Calculated properties

crystal & case & functional & remark & result \\
\hline
otherwise H-covered Si(001)-2×1 with unrebonded SB steps & reaction SiH3CH3(g) → SiH2CH3* + H* (dissociative adsorption) at two neighbouring atoms of a step's edge (bare Si and bare Si), 4.73 nm² cell & transition-state theory on r2SCAN+rVV10 & this method missed its lab check on barriers; a spin crossing wasn't calculated & log10 r (r in s⁻¹ per free site), from the gas phase at 1 Torr and 400 °C 2.3; log10 r (r in s⁻¹ per free site), from the gas phase at 1 Torr and 600 °C 2.2; log10 r (r in s⁻¹ per free site), from the gas phase at 1 Torr and 800 °C 2.2; log10 r (r in s⁻¹ per free site), from the gas phase at 1 Torr and 1000 °C 2.2; log10 k$_{ads}$→TS (k in s⁻¹) at 400 °C 11.4; log10 k$_{ads}$→TS (k in s⁻¹) at 600 °C 11.6 \\
α-cristobalite SiO2(101) with 4.9 single silanols per nm² & reaction O-MoCl4* + NH3 → O-MoCl3(NH2)* + HCl (co-reactant's ligand exchange; following O-H* + MoCl5 → O-MoCl4* + HCl; the grafted Mo is bonded to one O of the surface), 1.63 nm² cell & transition-state theory on HSE06-D3(BJ)//r2SCAN+rVV10 with a ωB97M-V cluster correction & r2SCAN+rVV10 missed its lab check on barriers; the products lie above the transition state & log10 r (r in s⁻¹ per free site), from the gas phase at 1 Torr and 400 °C 3.4; log10 k$_{ads}$→TS (k in s⁻¹) at 100 °C -2.7; log10 k$_{ads}$→TS (k in s⁻¹) at 200 °C 0.8; log10 k$_{ads}$→TS (k in s⁻¹) at 300 °C 3.1; log10 k$_{ads}$→TS (k in s⁻¹) at 400 °C 4.7 \\